Simulation summary

monoclinic CoAl(001) surface (#12), 3.9 Å film
functional: r2SCAN meta-GGA
remark: doubtful
work function Φ: 4.50 eV

monoclinic Ni3Sn4(110) surface (#12), 11.4 Å film
functional: optB88-vdW
work function Φ: 4.35 eV

CrSi (P213), (001) surface, 9.1 Å film
functional: DFT (PBEsol)
remark: doubtful
work function Φ: 4.44 eV
experiment: CrSi (P213): work function 3.47 eV (298 K)

HfTaN2 (P-6m2), (11-20) surface, 6.1 Å film
functional: vdW-DF2
work function Φ: 3.80 eV

HfTe2, Sb_Te center in a sheet, 1 in 24
functional: DFT (PBE)
work function Φ: 4.85 eV

beta-Sn(110) surface, 4.2 Å film
functional: WC
work function Φ: 4.47 eV
experiment: Sn (I41/amd): work function 4.38 eV (clean surface in vacuum)

cubic ordered Nb0.5Ta0.5Mo(110) surface (#225), 4.5 Å film
functional: DFT (PBE)
work function Φ: 4.45 eV

GaBi, thin (110)-oriented layer, about 11 Å thick
functional: DFT (PBEsol)
work function Φ: 4.04 eV

CuMnAs (P4/nmm), (100) surface, 5.3 Å film
functional: DFT (PBE)
remark: not the ground state
work function Φ: 4.37 eV

HfNiSi2 (Pmn21), (100) surface, 5.8 Å film
functional: DFT (PBE)
work function Φ: 4.25 eV

Co2HfSi2 (I4/mmm), (100) surface, 5.5 Å film
functional: DFT (PBEsol)
work function Φ: 4.64 eV

β-FeP4(001) surface (#15), 19.2 Å film
functional: DFT (PBEsol)
remark: doubtful
work function Φ: 5.12 eV

ZrN, thin (10-10)-oriented layer, about 8 Å thick, with C for the outermost N
functional: DFT (PBEsol)
work function Φ: 4.62 eV

Ir2Ni, thin (0001)-oriented layer, about 13 Å thick ({111} on the underlying cubic axes)
functional: DFT (PBEsol)
work function Φ: 5.84 eV

α-AgF2 (#61), freestanding sheet, 2 layers
functional: rev-vdW-DF2
work function Φ: 7.10 eV

tetragonal ordered Zr0.25Ti0.75N(110) surface (#123), 8.6 Å film
functional: DFT (PBEsol)
work function Φ: 2.60 eV